First-principles data

- Cu1 Pt4 Rh1 Ti6 [I4/mmm]: DFT-LDA density of electronic states g(E) within roughly 0.4 eV on either side of the Fermi level 1.059 states/eV per atom
- Ga1 Mn1 [R-3m], Fe_Mn (site 1 of 3), 1 out of 13: HSE density of electronic states g(E) within roughly 0.4 eV on either side of the Fermi level 0.407 states/eV per atom, spin polarisation of the electronic states near the Fermi level -46.66 %, cell spin magnetic moment 44.55 μ_B, highest spin magnetic moment among all atomic sites 3.796 μ_B
- B7 Nb6 Pt1 [P1], two dopants in close proximity: r²SCAN density of electronic states g(E) within roughly 0.4 eV on either side of the Fermi level 0.315 states/eV per atom, energy of the pair relative to the two isolated defects -0.319 eV
- Ge3 Si1 Sn1 [P1]: OFR2 density of electronic states g(E) within roughly 0.4 eV on either side of the Fermi level 0.057 states/eV per atom
- Hg1 O4 Sr2 Zn1 [P2/m]: MACE-MPA-0+D3(BJ) (machine-learned potential) mixing energy relative to SrZnO2 and SrHgO2 in the R-3m structure 0.220 meV atom⁻¹
- ZrTiB4 [P6/mmm], Nb substituting for Ti, 11.1% Nb: GGA-PBEsol density of electronic states g(E) within roughly 0.4 eV on either side of the Fermi level 0.143 states/eV per atom
- Hf1 N2 Ti2(100) surface [Immm], 9.3 Å slab: DFT-LDA work function Φ 3.1 eV
- Al2 In1 P2 Sb1 [Imm2], Si_Al (next to 4 P), 1 out of 10: r²SCAN unit-cell parameter a 4.107 angstrom, b-axis lattice constant 4.170 angstrom, lattice parameter c 17.32 angstrom, mean dopant–neighbour distance over the 4 closest atoms 2.346 angstrom, relative change in volume per atom -0.454 %
- Cd1 Se2 Te2 Zn3 [P3m1], Sb_Te (next to 3 Cd and 1 Zn), 12.5% Sb doping: HSE (remark: doubtful) cell spin magnetic moment 0.000 μ_B, highest spin magnetic moment among all atomic sites 0.000 μ_B
- Cu2 Ge1 O3 [Cc]: HSE formation energy -1.0 eV per atom
- CsO4Br [I41/amd]: r²SCAN theoretical bandgap energy 4.0 eV
- Mg11 Ni1 Sr1 [P-1], N_i (q = 0), simulation box of 26 atoms: DFT-LDA density of electronic states g(E) within roughly 0.4 eV on either side of the Fermi level 0.501 states/eV per atom
- LaSb (lanthanum antimonide) [P4/mmm], (110) surface plane, 14.6 Å slab: optB86b-vdW (remark: doubtful) density of electronic states g(E) within roughly 0.2 eV on either side of the Fermi level 0.484 states/eV per atom
- In6Al5GeP10Sb2 [Cm], far pair: r²SCAN density of electronic states g(E) within roughly 0.4 eV on either side of the Fermi level 0.111 states/eV per atom
- Ag2 Ga1 Sr2 [C2/c]: r²SCAN density of electronic states g(E) within roughly 0.2 eV on either side of the Fermi level 0.581 states/eV per atom
- Co5 Mn6 Pt1 [Immm], V_Co (q = 0) (site 1 of 3), relative to the pure elements, supercell of 24 atoms: HSE (remark: doubtful: it includes the strain energy of another functional's geometry) defect formation energy 0.7 eV